Simulation summary

We ran HLE17 on AgAl2AsTe2 (I-4m2) and found that its effective mass of electrons is 0.15 m0.
When CdZn3Se2STe (Cm) is calculated with r2SCAN meta-GGA, the effective mass of electrons is 0.13 m0.
When Ba2Hf3S8 (C2/m) is calculated with MVS (remark: doubtful), the effective mass of electrons is 0.73 m0.
We ran mBJ on BaCu2SiS4 (I-42m) and found that its effective mass of electrons is 0.54 m0.
We ran rVV10 on Bi3AsO4F4 (P1) (remark: doubtful) and found that its effective mass of electrons is 0.58 m0.
We ran rVV10 on Ge2O3 (R-3) and found that its effective mass of electrons is 1.35 m0.
We ran MGGAC on BaSrCa2I8 (Immm) and found that its effective mass of electrons is 0.66 m0.
We ran SCAN+rVV10 on SrHfF6 (Fm-3m) and found that its effective mass of electrons is 0.66 m0.
We ran DFT (PBEsol) on Mg6Se5S (P-62m) and found that its effective mass of electrons is 0.25 m0.
We ran DFT (PBEsol) on Zn3SSeTe (Cm) and found that its effective mass of electrons is 0.11 m0.
When ZnCdHgAsI3 (Pm) is calculated with r2SCAN meta-GGA, the effective mass of electrons is 0.17 m0.
We ran TASK on Ag3In2GaO6 (C2/m) and found that its effective mass of electrons is 0.35 m0.
We ran mTASK on Na2YBiTe4 (P2/m) (remark: doubtful) and found that its effective mass of electrons is 0.30 m0.
When Sr2SnS3 (C2/c) is calculated with AK13 (remark: doubtful), the effective mass of electrons is 0.40 m0.
We ran WC on KNaZnTe2 (I-4m2) and found that its effective mass of electrons is 0.14 m0.
We ran mBJ on AgZnAsO4 (I-4) and found that its effective mass of electrons is 0.49 m0.
We ran r2SCAN meta-GGA on YAgPb2S4 (P2/m) (remark: doubtful) and found that its effective mass of electrons is 0.38 m0.
When LiTlSSe (Cc) is calculated with DFT (PBEsol), the effective mass of electrons is 0.20 m0.
We ran r2SCAN meta-GGA on Ba2Bi2O2Se3 (C2/m) (remark: doubtful) and found that its effective mass of electrons is 0.38 m0.
When Al2BiSbO8 (Immm) is calculated with SOGGA11, the effective mass of electrons is 0.27 m0.
When In5P4As (Imm2) is calculated with r2SCAN meta-GGA, the effective mass of electrons is 0.06 m0.
When CsRb3Tl2In2Te4 (Pm) is calculated with DFT-LDA, the effective mass of electrons is 0.76 m0.
When NiZrF6 (R-3) is calculated with HSE06 hybrid DFT (remark: doubtful), the effective mass of electrons is 1.69 m0.
When Ca4BiS2I (I4/mmm) is calculated with DFT (PBEsol), the effective mass of electrons is 0.28 m0.
When silver cyanide (AgCN) (P6mm) is calculated with r2SCAN meta-GGA, the effective mass of electrons is 0.45 m0.
We ran DFT (PBEsol) on Cs2TaOBrCl4 (I4mm) and found that its effective mass of electrons is 1.64 m0.
When ZrTiPt2Si2 (P-4m2) is calculated with DFT-LDA, the effective mass of electrons is 0.48 m0.
We ran r2SCAN+D3(BJ) on K2InH5 (P4/mmm) and found that its effective mass of electrons is 0.41 m0.
When Ca3Sc4O9 (R-3) is calculated with r2SCAN+rVV10, the effective mass of electrons is 0.95 m0.
We ran AM05 on BaCaW2O8 (I-4) (remark: doubtful) and found that its effective mass of electrons is 2.10 m0.
When CuAg2C3N3SeS2 (Cm) is calculated with r2SCAN meta-GGA, the effective mass of electrons is 0.54 m0.
We ran TASK on Ag2HgSiS2Se2 (Fmm2) and found that its effective mass of electrons is 0.20 m0.